{"formula": "Mo(PhEt)2 adsorbed on Mo(321) precovered with 9.0 NH per nm²", "case": "1.67 nm² cell, PhEt: ethylbenzene", "xc": "rev-vdW-DF2", "remark": "the search may have missed a lower arrangement of the layer", "longest C-C bond length within the adsorbate [Å]": 1.53, "longest Mo-C bond length within the adsorbate [Å]": 2.29}
{"formula": "Ru(chd)(CO)3 adsorbed on Al/Ru-terminated RuAl(110)", "case": "chd: 1,3-cyclohexadiene", "xc": "rev-vdW-DF2", "longest C-C bond length within the adsorbate [Å]": 1.54, "longest C-O bond length within the adsorbate [Å]": 1.25}